crystal  space group  theory  result  experiment
triclinic CuCdSi3As5  P1  HSE06 hybrid DFT  calculated E_g (direct) 1.34 eV  -
trigonal Li5TlS4  P-3m1  r2SCAN meta-GGA  calculated E_g (direct) 0.78 eV  -
cubic NaBeAs  P213  HSE06 hybrid DFT  calculated E_g (direct) 2.15 eV  -
monoclinic Y2Ge2O7  C2/m  HSE06 hybrid DFT  calculated E_g (direct) 5.90 eV  -
RbSn  C2/c  HSE06 hybrid DFT  calculated E_g (direct) 1.35 eV  -
orthorhombic KCuTiSe3  Cmc21  HSE06 hybrid DFT  calculated E_g (direct) 1.31 eV  -
Sc3CNCl2  P3m1  r2SCAN+rVV10  calculated E_g (direct) 1.05 eV  -
Pb2FeSbO6  Amm2  r2SCAN+U  calculated E_g (direct) 0.61 eV  -
perovskite KNiF3  Pm-3m  HSE06 hybrid DFT  calculated E_g (direct) 6.21 eV  band gap 6.2 eV (cubic perovskite, approximate value)
hexagonal Sr2AgZn2P3  P63/mmc  HSE06 hybrid DFT  calculated E_g (direct) 0.23 eV  -
tetragonal Rb2NaAgBr6  I4/m  HSE06 hybrid DFT  calculated E_g (direct) 1.05 eV  -
orthorhombic IrTeBr  Pmmn  HSE06 hybrid DFT  calculated E_g (direct) 0.27 eV  -
orthorhombic CsHgOBr  Cmcm  HSE06 hybrid DFT  calculated E_g (direct) 3.86 eV  -
monoclinic Mn2Pd5O12  P2/m  r2SCAN+U  calculated E_g (direct) 0.24 eV  -
Al3B2P4O16(PO4)  C2  r2SCAN meta-GGA  calculated E_g (direct) 6.89 eV  -
double perovskite Sr2ZnWO6  P21/c  HSE06 hybrid DFT  calculated E_g (direct) 4.78 eV  -
monoclinic ThZr2O6  C2/c  HSE06 hybrid DFT  calculated E_g (direct) 5.41 eV  -
rhombohedral CaBiBrCl  R-3m  HSE06 hybrid DFT  calculated E_g (direct) 1.08 eV  -
orthorhombic CrSI  Pmmn  r2SCAN+rVV10  calculated E_g (direct) 0.81 eV  -
monoclinic Lu4Ta2O11  Cm  r2SCAN meta-GGA  calculated E_g (direct) 4.24 eV  -
rhombohedral RhTe6Cl3  R-3c  HSE06 hybrid DFT  calculated E_g (direct) 2.11 eV  -
trigonal Rb2Ta2O3F6  P-3m1  HSE06 hybrid DFT  calculated E_g (direct) 5.55 eV; density 5.10 g/cm^3  -
monoclinic Mg4MnO5  C2/m  r2SCAN+U  calculated E_g (direct) 3.45 eV  -
orthorhombic RaBaTh2O6  Imm2  HSE06 hybrid DFT  calculated E_g (direct) 4.99 eV; density 8.29 g/cm^3; decomposition energy ΔE_d (compound minus competing phases) 10 meV atom⁻¹  -